Calculated properties

Within r2SCAN fit to orders, Monte Carlo, tetragonal Mn2OIBr [I4mm, tetragonal] (transition: Néel) is found to have a Néel temperature by the fit to orders of 220 K.
Within r2SCAN+U+rVV10 fit to orders, Monte Carlo, monoclinic CoO2H2 [C2/m, monoclinic] is found to have a Néel temperature by the fit to orders of 15 K. When CoO2H2 (brucite type, P-3m1) is measured, the Néel temperature is 10 K (metamagnetic).